| formula | space group | system | functional | remark | result | measured |
|---|---|---|---|---|---|---|
| Sn3SiGe2O12 | P2 | - | rigid-ion Morse (force field) | doubtful: it relaxed to a cell whose proportions differ from the given one's by over 8% | arithmetic mean of the Voigt and Reuss shear moduli 12.02 GPa; Hill Young's modulus EH 27.28 GPa; highest zone-center phonon frequency of the computed cell 1023 cm-1; ΔE_mix vs. P2 SnSiO4 and P2 SnGeO4 2.445 meV per atom; isotropic Poisson ratio (VRH) 0.135; speed of sound (longitudinal, polycrystalline) 2.799 km/s | - |
| Ba4Hf3ZrS12 | P-1 | - | PET-OMAD-S (machine-learned potential) | - | volume per atom 24 Å³/atom | - |
| IrCo2Ni3Al6 | Fmmm | Rh substituting for Ni (8-fold site), 1 in 6 | PBE | doubtful | net spin magnetisation per cell 0.090 μB; highest spin moment of any atom 0.093 μB | - |
| GeSi3 | R3m | Ga_Ge center, 1 in 7 | SCAN | doubtful: it includes the strain energy of another functional's geometry | ΔE_sub 0.8 eV | - |
| Hf3SSe5 | P3m1 | neutral V_Se center (site 4 of 5), 36-atom cell, from the pure elements | PBE | doubtful: it includes the strain energy of another functional's geometry | ΔEf 3.6 eV | - |
| orthorhombic tridymite (SiO2) | C2221 | (110)-oriented surface, 13.2 Å film | HSEsol | - | electron affinity (EA) 4.6 eV | SiO2 (amorphous): electron affinity 0.9 eV (300 K, approximate) |
| Ti2VMoN2(100) surface | Imm2 | 8.0 Å film | r²SCAN | - | density of states within about 0.2 eV of the Fermi energy 0.810 states/eV per atom | - |
| Al3PSb2(100) surface | Imm2 | 8.4 Å film | LAK | - | valence band maximum below the vacuum level 5.4 eV | - |
| Ti2CN | P-3m1 | neutral V_N center (site 2 of 2), 48-atom cell, from the pure elements | PBEsol | - | ΔEf 3.0 eV | - |
| SnGe3 | R3m | neutral V_Sn center, 28-atom cell, Sn-rich | TPSS | doubtful: it includes the strain energy of another functional's geometry | ΔEf 1.4 eV | - |
| Zn4Te3Se | P-43m | - | Stillinger-Weber (force field) | - | volume per atom 27 Å³/atom | - |
| MgCdZn2S4 | Cm | (010) surface, 9.8 Å film | r²SCAN | - | valence band maximum below the vacuum level 6.4 eV | - |